First-principles data

tetragonal YCu<sub>4</sub>P<sub>2</sub> (P4<sub>2</sub>/mnm, no. 136); r²SCAN; phonon-limited resistivity at 300 K 17.1 μΩ cm